DFT results

Task: estimate the AM05 result for Ge substituting for Ti in Ti3AlC in Pm-3m (1 in 24) (remark: doubtful: it includes the strain energy of another functional's geometry).
Answer: substitution energy E_sub 2.8 eV

Task: estimate the DFT-r2SCAN result for a Pb_In center (12-fold site) in tetragonal LaFeIn5 in P4/mmm, No. 123 (1 out of 20) (remark: not the ground state).
Answer: density of states within about 0.4 eV of the Fermi energy 0.542 states/eV per atom, near-E_F spin polarization -18.92 %, net spin magnetisation per cell 8.589 μ_B and largest local spin magnetic moment μ_spin 2.553 μ_B

Q: What does rVV10 give for the (100) surface of tetragonal Rh8Pd in I4/mmm, No. 139 (8.0-Å-thick slab)?
A: The work function Φ is 4.8 eV.

Task: estimate the DFT-PBEsol result for TaGeSb in P4/nmm.
Answer: density of states within about 0.2 eV of the Fermi energy 0.310 states/eV per atom, isotropic shear modulus μ (Hill approximation) 89.19 GPa, VRH Young's modulus 220.8 GPa, second-order elastic constant C11 221.8 GPa, second-order elastic constant C12 98.99 GPa and second-order elastic constant C13 84.16 GPa

Q: What does DFT-r2SCAN give for a Sc_Nb center (site 1 of 2) in triclinic BiNbO4 (bismuth niobate) in P-1, No. 2 (1 out of 4)?
A: The a is 5.449 Å, the lattice parameter b is 7.670 Å, the unit cell dimension c is 7.814 Å, the average distance from the dopant site to its 6 nearest neighbors is 2.107 Å and the per-atom volume change ΔV/V_0 is -2.600 %.

Task: estimate the DFT-HSE06 result for the (001) surface of monoclinic Pd3AsSe in C2/m, No. 12 (6.4-Å-thick slab).
Answer: density of states within about 0.2 eV of the Fermi energy 0.499 states/eV per atom

Task: estimate the DFT-PBEsol result for a Hg_Au center in triclinic Au2Cu13 in P-1, No. 2 (1 out of 4).
Answer: density of states within about 0.4 eV of the Fermi energy 0.299 states/eV per atom

Task: estimate the DFT-r2SCAN result for triclinic RuCo4Ag3 in P1, No. 1 (remark: doubtful: it relaxed to a cell whose proportions differ from the given one's by over 8%).
Answer: density of states within about 0.4 eV of the Fermi energy 0.723 states/eV per atom, near-E_F spin polarization -57.62 % and largest local spin magnetic moment μ_spin 2.072 μ_B

Q: What does B3PW91 give for orthorhombic BiIO4 in Pca21, No. 29?
A: The theoretical largest energy gap near the Fermi level is 3.950 eV and the theoretical occupied-unoccupied gap is 3.950 eV.
Experimentally, BiIO4 (Pca21) has an optical gap of 3.13 eV (orthorhombic, powder, 298 K, indirect, UV-vis diffuse reflectance).

Task: estimate the DFT-r2SCAN result for monoclinic InBi3SSeTe4 in Cm, No. 8 (remark: doubtful: it includes the strain energy of another functional's geometry).
Answer: formation energy -0.3 eV per atom

Task: estimate the DFT-PBEsol result for the (11-20) surface of CaYPt4In2 in P-6m2 (6.8 Å film).
Answer: theoretical band gap E_g 0.0 eV

Q: What does HISS give for a Fe_Ni center in tetragonal TiRh2Ni in P4/mmm, No. 123 (1 out of 8) (remark: doubtful: it relaxed to a cell whose proportions differ from the given one's by over 8%)?
A: The density of states within about 0.4 eV of the Fermi energy is 0.260 states/eV per atom, the near-E_F spin polarization is -33.35 %, the net spin magnetisation per cell is 15.8 μ_B and the largest local spin magnetic moment μ_spin is 3.781 μ_B.

Q: What does DFT-PBEsol give for a N_O center in tetragonal Pd2OCl2 (palladium(II) oxychloride) in I41/amd, No. 141 (with 25% nitrogen)?
A: The theoretical largest energy gap near the Fermi level is 0.890 eV and the theoretical occupied-unoccupied gap is 0.000 eV.

Task: estimate the DFT-PBEsol result for the (10-10) surface of trigonal Tl2ZrF6 in P-3m1, No. 164 (10.5-Å-thick slab).
Answer: electron affinity 2.2 eV

Q: What does DFT-r2SCAN give for orthorhombic La2NiN2 in Fmmm, No. 69?
A: The density of states within about 0.4 eV of the Fermi energy is 0.398 states/eV per atom, the isotropic shear modulus μ (Hill approximation) is 54.99 GPa, the VRH Young's modulus is 142.8 GPa, the isotropic Poisson ratio (VRH) is 0.299, the v_L (polycrystal) is 5.189 km/s and the shear sound speed (polycrystalline) is 2.778 km/s.

Q: What does optB88-vdW give for Co substituting for Ir in Ca3Ir4Si4 in I-42m (1 in 12) (remark: doubtful: it includes the strain energy of another functional's geometry)?
A: The substitution energy E_sub is 0.8 eV.

Q: What does TM give for the (11-20) surface of CaAu2AgAl2 in P-3m1 (8.9 Å film) (remark: doubtful: it includes the strain energy of another functional's geometry)?
A: The E_surf is 1.2 J/m².

Q: What does vdW-DF2 give for the (110) surface of monoclinic La2Ti2O7 (lanthanum dititanate) in C2/m, No. 12 (17.3-Å-thick slab)?
A: The theoretical minimum direct band gap is 3.710 eV.
In experiments on bulk La2Ti2O7 (monoclinic perovskite, P21), the band gap is 3.8 eV.

Q: What does evGW0@r2SCAN give for orthorhombic ordered Sn0.5Si0.5N in Ima2, No. 46?
A: The theoretical band gap E_g is 1.3 eV.

Q: What does r2SCAN+D3(BJ) give for a Cl_Se center (3-fold site) in monoclinic As2SSe2 in C2/m, No. 12 (1 out of 12)?
A: The substitution energy E_sub is -0.4 eV.

Task: estimate the DD-r2SCANH result for monoclinic Bi2Te2O7 in C2/m, No. 12.
Answer: theoretical band gap E_g 4.3 eV

Q: What does PBEsol0 give for tetragonal RbCuO in I4/mmm, No. 139?
A: The theoretical largest energy gap near the Fermi level is 3.418 eV and the theoretical occupied-unoccupied gap is 3.418 eV.

Q: What does DFT-HSE06 give for Hf substituting for Cd in CdAs2 in I4122 (1 in 8) (remark: doubtful: the moment doesn't fit the electron count, so bands are partly filled on this k-mesh)?
A: The theoretical occupied-unoccupied gap is 0.000 eV, the net spin magnetisation per cell is 0.750 μ_B and the largest local spin magnetic moment μ_spin is 0.306 μ_B.

Q: What does rev-vdW-DF2 give for Rh7In3 in P-1?
A: The density of states within about 0.4 eV of the Fermi energy is 1.114 states/eV per atom.